{"compound": "Sn6NiCo", "space_group": "C2/m", "method": "DFT-r2SCAN", "unscreened Drude ħω_p [eV]": 3.77, "lowest bare plasma energy over all polarisations [eV]": 3.66, "lowest plasmon frequency [eV]": 14.22, "negative of the ratio of the real to the imaginary part of the permittivity at 633 nm": 0.32, "solar absorptance at zero transmittance [%]": 33, "luminous transmittance T_lum for a 10 nm thin film [%]": 17}
{"compound": "Ag2ZnCoF6", "space_group": "P21/c", "method": "r2SCAN+U", "electron effective mass for density of states calculations [m_0]": 0.45, "CB effective density of states at 300 K [cm^-3]": 7.6e+18, "energy offset of the next same-spin conduction band [eV]": 1.79, "DOS effective mass m*_DOS (holes) [m_0]": 21, "valence band effective density of states Nv at 300 K [cm^-3]": 2.4e+21, "separation of the two highest valence bands in the VBM spin channel [eV]": 0.00}